Calculated properties

1. HfAg2 (P4/nmm): PBEsol+SOC (remark: doubtful) density of electronic states g(E) within roughly 0.2 eV on either side of the Fermi level 0.268 states/eV per atom
2. Cu2ZnGeSe2Te2 (Fmm2), cell parameters taken from Cu2CdGeSe2Te2: optB86b-vdW density of electronic states g(E) within roughly 0.2 eV on either side of the Fermi level 0.135 states/eV per atom
3. YIr3B2 (P6/mmm): r²SCAN density of electronic states g(E) within roughly 0.2 eV on either side of the Fermi level 0.294 states/eV per atom, directionally averaged bare plasma frequency 4.371 eV, unscreened plasma energy in the basal plane 3.423 eV, Drude plasma energy ħω_p along the c axis 5.821 eV, bulk resistivity × MFP, directional mean 15.76 10⁻¹⁶ Ω m², product of resistivity and electron mean free path in the ab plane 23.89 10⁻¹⁶ Ω m²
4. SrAuZn3 (I4mm): r2SCAN+SOC density of electronic states g(E) within roughly 0.2 eV on either side of the Fermi level 0.481 states/eV per atom
5. Ta3Pd2 (I4/mmm): HSE06 density of electronic states g(E) within roughly 0.2 eV on either side of the Fermi level 0.499 states/eV per atom
6. MgScAu2 (Fm-3m): LDA density of electronic states g(E) within roughly 0.2 eV on either side of the Fermi level 0.496 states/eV per atom, mean Fermi velocity ⟨vF⟩ 7.463 10⁵ m/s
7. Zr2CoIr3In2 (C222), +2% biaxial strain in the (010) plane: mBEEF density of electronic states g(E) within roughly 0.2 eV on either side of the Fermi level 0.374 states/eV per atom
8. ScHfN2 (R-3m): LDA density of electronic states g(E) within roughly 0.2 eV on either side of the Fermi level 0.230 states/eV per atom, mean Fermi velocity ⟨vF⟩ 8.547 10⁵ m/s
9. Ga3Al2AsSb4 (R3m), -0.8% uniaxial deformation along [0001]: r²SCAN density of electronic states g(E) within roughly 0.2 eV on either side of the Fermi level 0.030 states/eV per atom, E_strain 0.592 meV per atom, tension-positive uniaxial stress -0.848 GPa
10. ScAuAg (I4mm), +1% uniaxial deformation along [110]: OFR2 density of electronic states g(E) within roughly 0.2 eV on either side of the Fermi level 0.365 states/eV per atom, mean Fermi velocity ⟨vF⟩ 5.518 10⁵ m/s, E_strain 0.969 meV per atom, tension-positive uniaxial stress 1.839 GPa
11. HfTeSe (C2/m), under biaxial strain of -0.75% in the (100) plane: r²SCAN density of electronic states g(E) within roughly 0.2 eV on either side of the Fermi level 0.065 states/eV per atom
12. Pd3In (Pm-3m): PBEsol density of electronic states g(E) within roughly 0.2 eV on either side of the Fermi level 0.826 states/eV per atom, mean Fermi velocity ⟨vF⟩ 3.515 10⁵ m/s
13. La4SiSeS2 (P2/m), cell parameters taken from Y4SiSeS2: optB88-vdW density of electronic states g(E) within roughly 0.2 eV on either side of the Fermi level 0.350 states/eV per atom
14. Sn3Ge2 (Imm2): PBEsol density of electronic states g(E) within roughly 0.2 eV on either side of the Fermi level 0.106 states/eV per atom, shear modulus (VRH average) 25.71 GPa, E_Hill 65.68 GPa, VRH Poisson's ratio 0.277, calculated Vickers hardness (empirical relation) 3.882 GPa, polycrystalline longitudinal sound velocity 3.869 km s⁻¹
15. Ti4MoCo3 (P4/mmm): PBEsol density of electronic states g(E) within roughly 0.2 eV on either side of the Fermi level 0.937 states/eV per atom, shear modulus (VRH average) 53.06 GPa, E_Hill 145.6 GPa, second-order elastic constant C11 257.6 GPa, second-order elastic constant C12 199.0 GPa, second-order elastic constant C13 118.6 GPa
16. Ta3NbRe2 (P4/mmm): vdW-DF-cx density of electronic states g(E) within roughly 0.2 eV on either side of the Fermi level 0.409 states/eV per atom
17. Li3Cu (Pmm2): PBEsol density of electronic states g(E) within roughly 0.2 eV on either side of the Fermi level 0.400 states/eV per atom, mean Fermi velocity ⟨vF⟩ 7.050 10⁵ m/s, directionally averaged bare plasma frequency 6.381 eV, bulk resistivity × MFP, directional mean 9.514 10⁻¹⁶ Ω m²
18. In5N2P2As (R3m), under biaxial strain of +1.6% in the (0001) plane: r2SCAN+SOC density of electronic states g(E) within roughly 0.2 eV on either side of the Fermi level 0.068 states/eV per atom
19. Sc2Ni3Pt (R-3m): LDA density of electronic states g(E) within roughly 0.2 eV on either side of the Fermi level 0.762 states/eV per atom
20. Zr2AgAl (P4/mmm), +1.5% uniaxial strain along [110], other dimensions held: r2SCAN+SOC (remark: doubtful: the average over energy may be far from the value at the Fermi level itself, and can even change the other way) density of electronic states g(E) within roughly 0.2 eV on either side of the Fermi level 0.812 states/eV per atom
21. In (I4/mmm), -0.8% uniaxial strain along [110]: HISS density of electronic states g(E) within roughly 0.2 eV on either side of the Fermi level 0.358 states/eV per atom, mean Fermi velocity ⟨vF⟩ 18.67 10⁵ m/s
22. In3Se2S2 (C2/m), -4.5% (001) biaxial strain, out-of-plane dimension fixed: LDA density of electronic states g(E) within roughly 0.2 eV on either side of the Fermi level 0.164 states/eV per atom, E_strain 46.65 meV per atom, mean in-plane normal stress in the tension-positive convention -8.318 GPa
23. BaAg3Si (R3m): PBEsol density of electronic states g(E) within roughly 0.2 eV on either side of the Fermi level 0.350 states/eV per atom
24. TiMoSi (Fmmm): PBEsol density of electronic states g(E) within roughly 0.2 eV on either side of the Fermi level 0.842 states/eV per atom, shear modulus (VRH average) 117.5 GPa, E_Hill 295.2 GPa, directionally averaged bare plasma frequency 3.507 eV, bulk resistivity × MFP, directional mean 12.99 10⁻¹⁶ Ω m², VRH Poisson's ratio 0.257
25. Na2Ga2S3Se (P3m1), 3 GPa: HSE06+D3(BJ) density of electronic states g(E) within roughly 0.2 eV on either side of the Fermi level 0.347 states/eV per atom
26. Ti3TaC (Pm-3m): PBEsol density of electronic states g(E) within roughly 0.2 eV on either side of the Fermi level 0.969 states/eV per atom
27. HfPt5Al4 (P4/mmm): r²SCAN density of electronic states g(E) within roughly 0.2 eV on either side of the Fermi level 0.400 states/eV per atom
28. Ti6InBi (P-6m2): LDA density of electronic states g(E) within roughly 0.2 eV on either side of the Fermi level 1.157 states/eV per atom
29. L21 HfPd2Sn: PBEsol density of electronic states g(E) within roughly 0.2 eV on either side of the Fermi level 0.404 states/eV per atom, mean Fermi velocity ⟨vF⟩ 5.191 10⁵ m/s, second-order elastic constant C11 164.2 GPa, second-order elastic constant C12 170.8 GPa, second-order elastic constant C44 72.05 GPa
30. TaV3Ge2C2 (P3m1): r²SCAN density of electronic states g(E) within roughly 0.2 eV on either side of the Fermi level 0.511 states/eV per atom
31. NiRhAl2 (P3m1): rSCAN density of electronic states g(E) within roughly 0.2 eV on either side of the Fermi level 0.567 states/eV per atom, mean Fermi velocity ⟨vF⟩ 4.210 10⁵ m/s
32. HfWN (P31m): HSEsol density of electronic states g(E) within roughly 0.2 eV on either side of the Fermi level 0.227 states/eV per atom